Calculated properties

terbium-doped tetragonal HfO₂ (space group P42/nmc) with Tb on 6.25% of its cation sites and compensating vacancies on 1.56% of its O sites (stress-free, one quasi-random Hf30Tb2O63 cell) was studied in GGA-PBEsol (remark: the same calculation in r2SCAN+rVV10 missed its lab check), where its E − E_Pca2_1 equals 36.7 meV per formula unit.

Within LAK on r2SCAN geometries, a Ga atom (bonded to 4 O; 3.59 Å from the defect) at interstitial H (charge -1; as a hydroxyl; nearest metals Ga at 2.5 Å, Ga at 2.5 Å, Ga at 2.6 Å, Ga at 2.6 Å and Ga at 2.9 Å) in amorphous In-Ga oxide (In:Ga = 1:5) (remark: such values missed their lab check; a learned potential made the glass; metals trap two of the electrons, and in HSE06 such forms are almost never as stable as charge +1; includes a lasting rearrangement of the glass) is found to have a C_Q (e²qQ/h) of ⁷¹Ga of -19.6 MHz.

Within ωB97X-D3(BJ), the gas-phase abstraction Rh(EtCp)(cod) + H → Rh(cyclo[C(CHCH3)CHCHCHCH])(cod) + H2 (cod: 1,5-cyclooctadiene) is found to have a 298 K reaction entropy at 1 bar of 28.9 J/(mol K) and a zero-point energy correction to the reaction enthalpy of -11.9 kJ/mol.

Within GGA-PBEsol, ZrO₂:Sr,Ta (6.25 and 12.5 cat%, respectively) in the monoclinic P21/c phase (stress-free, one quasi-random Zr26Ta4Sr2O64 cell) (remark: not checked against measurements) is found to have an E − E_Pca2_1 of -58.8 meV per formula unit.

Sulfur atoms randomly occupying tungsten lattice sites in wolfram (Im-3m, No. 229) (3.0 per 100 lattice sites) was studied in GGA-PBEsol, where its electronic density of states at the Fermi energy, N(EF) equals 0.46 states/(eV atom).

A Ga atom (neighbours O at 1.88, 1.89 and 1.98 Å; H at 1.55 Å; nearest metal Ga at 3.02 Å; 1.55 Å from the defect) at interstitial H (charge -1; as H on metal; nearest metals Ga at 1.6 Å, Ga at 3.3 Å, Ga at 3.4 Å, Ga at 3.5 Å and Ga at 3.5 Å) in amorphous Ga-Zn oxide (Ga:Zn = 2:1) was studied in r²SCAN (remark: not checked against measurements; a learned potential made the glass; usually not the lowest form at this charge; without the cell's charged background, about 0.2 eV higher per unit of positive charge; with the core hole its sign may differ), where its Ga 1s XPS binding energy shift (initial-state approximation) referenced to the mean of all Ga sites in the defect-free film equals 0.15 eV and its ΔEB(Ga 1s, initial state) with respect to the same site in the defect-free cell equals -0.60 eV.

Within r²SCAN, cadmium(II) selenide (F-43m, No. 216) (in tension along [100], other stresses relaxed) (remark: past the first instability in r2SCAN) is found to have a minimum eigenvalue of the acoustic tensor at 27.5% tensile strain of -0.5 GPa, a minimum eigenvalue of the acoustic tensor at 30% tensile strain of -0.9 GPa, a minimum eigenvalue of the acoustic tensor at 32.5% tensile strain of -1.2 GPa, a minimum eigenvalue of the acoustic tensor at 35% tensile strain of -1.4 GPa, a minimum eigenvalue of the acoustic tensor at 37.5% tensile strain of -3.2 GPa and a minimum eigenvalue of the acoustic tensor at 42.5% tensile strain of -9.8 GPa.

An O vacancy (charge +1; the missing O was bonded to 3 Ga; nearest metals Ga at 1.5 Å, Ga at 1.7 Å, Ga at 3.0 Å, Ga at 3.2 Å and Ga at 3.6 Å) in amorphous Ga-Zn oxide (Ga:Zn = 5:1) was studied in HSE06 (remark: not checked against measurements; a learned potential made the glass), where its energy measured from the midpoint of the two neighbouring charge states' energies (never thermodynamically stable if positive) equals 1.00 eV.

Within B3LYP-D4/C-PCM, the first transition structure for solution-phase (water) oxidation of the Ga–N linkage of Ga(OH)₂(H₂O)–NH₂, a cluster model of GaN, by H₂O₂ (3 further explicit waters, etchant at 1 mol/L, multistep oxidation; at this point: Ga-O forms and 2 H transfers) is found to have an abs(ν_imag) of 888 cm^-1.

Within r²SCAN, As on Al's site in wurtzite AlN (P63mc) (net spin 1 μB at charge -3 and 0 μB at charge -4) (remark: one charge is never the lowest (negative U); an unsure charge correction; one charge would lose its carrier to a band; such energies were too low in their lab check) is found to have a vertical optical transition energy for electron ionization at q = -4 of 0.69 eV and a classical (Franck-Condon) emission energy for radiative hole capture at charge -4 of 4.21 eV.

gaseous Pd(OH)(dmap) (name: (1-dimethylamino-2-propoxo)(hydroxo)palladium) was studied in r2SCAN-D4//ωB97X-D3(BJ), where its triplet energy relative to the singlet (without ZPE) equals 0.24 eV.

Within one-shot HSE06 on r2SCAN+rVV10 orbitals and geometries, an isolated slab with 6 metal-atom layers built from bulk ferroelectric Pca21 ZrO₂ in the (100) orientation (polar axis c, 1×2 cell, bare, doped with 2 Lu for Zr and 1 O vacancy per 51 Å² cell, dopants in the outermost cation layer) (remark: not checked against measurements; the doped film is only metastable; the k-mesh can miss a band edge; 4f levels left out) is found to have an ionization energy of the surface near the dopants of 7.80 eV, an ionization potential on the side away from the dopants of 8.34 eV, an electron affinity (EA) at the face closest to the dopants of 2.72 eV, an electron affinity of the far surface of 3.26 eV and a theoretical band gap Eg (counting any surface states) of 5.08 eV.

Within r²SCAN, a Ni substitutional on P in molybdenum monophosphide (P-6m2, No. 187) (remark: not checked against measurements) is found to have a dissolution energy of Ni with elemental bulk Ni and P as reference states of 2.70 eV.

Within r2SCAN+rVV10, an isolated slab with 8 metal-atom layers built from bulk ferroelectric Pca21 Hf₀.₅Zr₀.₅O₂ in the (011) orientation (polar axis c, Hf and Zr in alternate planes, with 1 HCl taken up on each face per 37 Å² cell) (remark: not checked against measurements; includes the effect of the field from its faces' net charge; it may have no barrier to the lower form; only metastable) is found to have a half the slab's total excess 2D stress along the 5.25 Å lattice vector (tensile positive) of -1.06 N/m, an excess stress per surface transverse to the 5.25 Å cell edge (positive values tensile) of 0.14 N/m and a magnitude of the shear component of the excess stress per face along the 5.25 Å axis of 0.26 N/m.

Within r²SCAN, an In atom (with a share of the trapped electrons; neighbours O at 2.19, 2.19, 2.20 and 2.24 Å; nearest metal In at 3.01 Å; 2.76 Å from the defect) at interstitial H (charge -1; as a hydroxyl; nearest metals Ga at 2.7 Å, Zn at 2.7 Å, In at 2.8 Å, In at 3.0 Å and In at 3.2 Å) in amorphous In-Ga-Zn oxide (In:Ga:Zn = 10:1:1) (remark: such values missed their lab check, which had only other elements; a learned potential made the glass; it may ionize in a larger cell; metals trap two of the electrons, and in HSE06 such forms are almost never as stable as charge +1; includes a lasting rearrangement of the glass) is found to have a ¹¹⁵In nuclear quadrupole coupling constant (C_Q) of -173 MHz and a η (EFG) of 0.53.

Within r²SCAN, an O atom (bonded to 3 In and 1 Ga; 3.41 Å from the defect) at an O vacancy with one H 3.9 Å away (charge -1; as H on metal; the missing O was bonded to 2 In and 1 Ga; the metals nearest to the vacant site are In at 1.6 Å, In at 2.0 Å, In at 2.9 Å, In at 3.5 Å and Ga at 3.5 Å) in amorphous InGaZnO₄ with a low mass density of 5.24 g cm⁻³ (remark: not checked against measurements; a learned potential made the glass; metals trap two of the electrons, and in HSE06 such forms are almost never as stable as charge +1; without the cell's charged background, about 0.2 eV higher per unit of positive charge; with the core hole its sign may differ) is found to have an O 1s XPS binding energy shift (initial-state approximation) referenced to the mean of all O sites in the defect-free film of 0.49 eV and a ΔEB(O 1s, initial state) with respect to the same site in the defect-free cell of 0.08 eV.